First-principles data

According to transition-state theory on rev-vdW-DF2//r2SCAN+rVV10, the reaction [C6H6N]* + Mo(cht)(CO)3 → [C6H6N]Mo(cht)(CO)2* + CO (Mo(cht)(CO)3 = tricarbonyl(cycloheptatriene)molybdenum) at a full inhibitor layer of aniline (bound by aniline + OH* → C6H6N* + H2O; 4.5 per nm²), less one molecule per cell, on amorphous Al$_2$O$_3$ with 7.2 OH per 100 Å² of surface (1.11 nm² cell, gas at 10 Pa) (remark: not checked against measurements; a spectator ligand has slipped on or left its metal; from a constrained structure, not a true saddle; one patch of a glass that a learned potential made; the slab has a lower form; with estimated vibrations) has a log10 of the net rate per site in s⁻¹, ignoring competing reactions (150 °C) of -24.4, a log10 of the net rate per site in s⁻¹, ignoring competing reactions (250 °C) of -20.2 and a log10 of the net rate per site in s⁻¹, ignoring competing reactions (350 °C) of -17.3.
According to ωB97M-V/SMD//B3LYP-D4, the second intermediate in the aqueous cleavage of the Si-N bond of Si(NHSiH3)3-NH2 (a cluster model of silicon nitride) by OH⁻ with N(CH3)4⁺ (3 further explicit waters, etchant at 1 mol/L, its parts already together, associative path; at this point: adduct) has a Si-N Wiberg bond order (bond to the leaving group) of 0.32, an intrinsic atomic orbital charge on the central Si of 1.71 e, an intrinsic atomic orbital charge on the leaving N of -0.76 e and a Si-O Wiberg bond order (new bond) of 0.73.
According to HSE06 on r2SCAN geometries, a Zn atom (bonded to 4 O; 3.51 Å from the defect) at interstitial H (charge -1; as a hydroxyl; nearest metals In at 2.6 Å, Zn at 2.6 Å, In at 2.6 Å, Zn at 2.7 Å and In at 2.9 Å) in amorphous InZnO_x (In/Zn = 1/1) (remark: such values missed their lab check; a learned potential made the glass; it may ionize in a larger cell; metals trap two of the electrons, and in HSE06 such forms are almost never as stable as charge +1) has a quadrupole coupling C_Q of ⁶⁷Zn of 11.4 MHz.
According to hybrid DFT (HSE06), interstitial phosphorus ($\mathrm{P_{i}}$) in monoclinic Al$_3$YN$_4$ (space group Cm, no. 8) (an ordered alloy) (remark: the guest may have taken a host atom's site; this charge state isn't settled) has a distance from the P atom to its nearest neighbour, N (charge +5) of 1.62 Å.
At the rev-vdW-DF2 level, Ta adatom on free-standing monolayer 2H-WSe$_2$ (remark: the same atoms are lower as another defect; not checked against measurements) shows a formation energy when neutral (from bcc Ta) of 5.40 eV.
At the a mean-field microkinetic model on r2SCAN+rVV10//rev-vdW-DF2 (worse than guessing on published processes) level, ruthenium deposition on Ru(0001) by thermal ALD cycles of a Ru(butadiene)(PhEt) dose, exposure to NH$_3$ and a final H$_2$ step (doses: 10 Pa for 2 s then 100 Pa for 10 s then 100 Pa for 10 s, with 5 s purges, PhEt: ethylbenzene) (remark: this model missed its lab check; the precursor already loosens a ligand as it lands; the model has no sink for the precursor's carbon, so any that stays limits growth) shows a lowest temperature of the ALD window (scanned from 50 to 400 °C) of 400 °C.
According to RPBE ΔSCF on r2SCAN+rVV10 geometries, a surface Mo atom (bonded to O and 9 Mo, and to N of the adsorbate; 1.1 Å below the adsorbate-free surface's top heavy atom) beside adsorbed atomic N on half-monolayer (2×1) phase of O in triply coordinated sites on Mo(110) (coverage 0.89 per nm²) has a core-level Mo 3d5/2 binding energy (from the Fermi level, calibrated to one measured line) of 227.99 eV and a core-level Mo 3d5/2 binding-energy shift (relative to the substrate's own line) of 0.09 eV.
At the DFT (r2SCAN) level, F_O in a-Al$_2$O$_3$ between tungsten electrodes with (110) surfaces (1.9 Å from the electrode's outer plane at interface 1, at a site bonded to 1 Al + 3 W, 8.8×10¹³ per cm²) (remark: one site in one model; not checked against measurements) shows a formation energy at the electrode's Fermi level (against F2 molecules and O2 molecules) of 0.03 eV.
According to r2SCAN with a full core hole, an O atom (neighbours Ga at 1.81 Å (which has 4 O), Zn at 1.93 Å (4 O), Zn at 2.00 Å (4 O)) in amorphous InGaZnO4 (defect-free, quenched sample 7, 1 eV broadening, energy scale calibrated to ZnO's measured peak) (remark: such values missed their lab check; a learned potential made the glass) has an onset of the O K-edge absorption (where the cross-section reaches 0.25 Mb) of 532.22 eV, a centroid of the O K-edge absorption (over 528 to 548 eV) of 538.61 eV, a peak energy of the O K-edge absorption (1st of 2 peaks) of 534.4 eV and a peak energy of the O K-edge absorption (2nd of 2 peaks) of 545.3 eV.
At the transition-state theory on ωB97M-V//r2SCAN+rVV10 level, the reaction N-H* + N-AlEt2* → (N)2AlEt* + C2H6 (later ligand exchange; following N-H* + AlEt3 → N-AlEt2* + C2H6; the grafted Al is bonded to one N and one NH2 of the surface) on AlN(10-10), with one NH2 on each top Al and one H on each top N (0.93 nm² cell) (remark: r2SCAN+rVV10 missed its lab check on barriers; a higher saddle may lie on the way; a lower path may exist) shows a log10 of the rate constant of crossing the barrier in s⁻¹ (100 °C) of -6.6, a log10 of the rate constant of crossing the barrier in s⁻¹ (200 °C) of -2.5, a log10 of the rate constant of crossing the barrier in s⁻¹ (300 °C) of 0.2 and a log10 of the rate constant of crossing the barrier in s⁻¹ (400 °C) of 2.0.
According to r2SCAN-D4//ωB97X-D3(BJ), the gas-phase dissociative ionization e⁻ + Ru(PhEt)(C4H6) → Ru(PhEt) + 1,3-C4H6⁺ + 2 e⁻ (PhEt: ethylbenzene, ligand: butadiene) (remark: not checked against measurements) has a thermochemical threshold energy at 0 K of 12.31 eV.
According to CCSD(T)//ωB97X-D3(BJ), the gas-phase reaction HF + SiCl(OSiH3)3 → HCl + SiF(OSiH3)3 (second reactant: a molecular model of a chloride; surface modeled: silica) (remark: not checked against measurements) has an activation enthalpy at 298 K (from separated reactants, singlet path) of 117.5 kJ/mol.
At the ωB97M-V//ωB97X-D3(BJ) level, electron-induced dipolar dissociation (DD) of an isolated Ta(OH) molecule into Ta⁺ and [OH]⁻ (remark: not checked against measurements; an atom's spin-orbit lowering may be too small) shows a thermochemical threshold energy at 0 K of 10.68 eV.
According to HISS, a fluorine atom occupying a carbon lattice site (FC) in 4H-carborundum (on the quasi-cubic site of C, net spin 0 μB at charge +3 and 1 μB at charge +2, in a metastable form at charge +3) (remark: one charge is never the lowest (negative U); such values missed their lab check) has a relaxation energy (charge +3, from the geometry of charge +2) of 0.86 eV, a Huang Rhys factor (charge +3, from the geometry of charge +2) of 25, an effective phonon energy (charge +3, along the +3/+2 configuration coordinate) of 32 meV, a relaxation energy (charge +2, from the geometry of charge +3) of 0.42 eV, a Huang Rhys factor (charge +2, from the geometry of charge +3) of 11 and an effective phonon energy (charge +2, along the +3/+2 configuration coordinate) of 32 meV.
At the PBEsol on r2SCAN+rVV10 geometries level, a short-circuited WN(0001)/AlN(0001)/WN(0001) capacitor with a wurtzite film and N-terminated electrodes (8 cation planes thick, NiAs-type WN strained to fit the film, abrupt single-domain model) (remark: the same calculation in r2SCAN+rVV10 missed its lab check; an electrode reconstructed; sensitive to spin; includes any change in the interface's bonding) shows a change in the electron barrier on polarization switching (pointing away from the electrode minus toward it) of -0.08 eV.
According to rev-vdW-DF2, the band of the antisymmetric deformation of CH3 bonded to Si (mixed with the umbrella of CH3 bonded to N; 6 modes per cell) at the reacting site after the step SiMe3(NMe2) → SiMe3* + NMe2* on unpassivated Si(100) reconstructed into asymmetric dimers with p(2×2) periodicity (1.2 nm² cell) (remark: the product may have lower forms) has a harmonic wavenumber (intensity-weighted mean) of 1393 cm-1.
According to optB88-vdW//rev-vdW-DF2, CH$_3$CH$_2$CH$_2$CH$_2$ adsorbed on the Ir(111) surface (remark: the same calculation in rev-vdW-DF2 missed its lab check) has a formation energy (against CH4(g) and H2(g)) of 1.76 eV.
At the DFT-PBEsol level, LaAl (space group Cmcm) (r2SCAN structure, axes c < b < a) shows a mean Fermi velocity of 4.01 ×10⁵ m/s.
According to r2SCAN+rVV10, the reaction O-H* + SiMe3(NMe2) → O-SiMe3* + HNMe2 (SiMe3(NMe2) = (dimethylamino)trimethylsilane) on amorphous SiO2 with 4.1 OH per nm² (1.45 nm² cell) (remark: not checked against measurements; one patch of a glass that a learned potential made; the slab has a lower form) has a reaction energy (from the separated reactants to the adsorbed products) of -1.47 eV, a reaction energy (from the separated reactants to the separated products) of -0.95 eV, a reaction energy (from the separated reactants to the separated products, with the surface annealed) of -1.05 eV and a desorption energy of the gaseous product of 0.52 eV.
At the HSE06 on r2SCAN+rVV10 geometries level, Pca2₁ HfO$_2$ with 6.25% Al on cation sites, compensated by vacancies on 1.56% of O sites ((111) film at +1% biaxial strain, one quasi-random Hf30Al2O63 cell, uniform polarization reversal through the tetragonal structure) (remark: not checked against measurements; the tetragonal structure is distorted) shows a switching barrier of 55.0 meV per formula unit.
According to r2SCAN with semicore states, an O atom (bonded to 1 In, 1 Ga and 2 Zn at 1.86 to 2.28 Å) in amorphous In-Ga-Zn oxide (In:Ga:Zn = 1:1:4) (defect-free, quenched sample 4) (remark: such values missed their lab check; a learned potential made the glass) has a quadrupole coupling C_Q of ¹⁷O of -2.10 MHz.
According to HSE06-D3(BJ)//r2SCAN+rVV10, H2O adsorbed on a full inhibitor layer of hexafluoroacetylacetone (enol) (bound by Hhfac + OH* → C5HO2F6* + H2O; 2.5 per nm²) on amorphous HfO$_2$ with 6.7 OH per 100 Å² of surface (1.19 nm² cell) (remark: r2SCAN+rVV10 missed its lab check on layers' densities and losses; one patch of a glass that a learned potential made) has a molecular adsorption energy (negative if bound) of -0.73 eV.
According to B3LYP-D4/C-PCM, the fifth intermediate in the aqueous cleavage of the Si-N bond of Si(OSiH3)(NH2)2-NHSiH3 (a cluster model of silicon oxynitride) by water (helped by H3PO4) (3 further explicit waters, etchant at 1 mol/L, associative path; at this point: adduct) has a Si-N distance (bond to the leaving group) of 1.726 Å.
At the DFT (r2SCAN) level, N on O's site in amorphous Ga-Zn oxide (Ga:Zn = 5:1) (at an O site originally bonded to Ga at 1.79 Å, Ga at 1.88 Å, Ga at 1.91 Å, Fermi level at the conduction band minimum, against ½N2 and ½O2) (remark: a learned potential made the glass; not checked against measurements, and a related check on crystals missed; a single hole may be bound too weakly; one site in one model) shows a formation energy (charge 0) of 4.53 eV.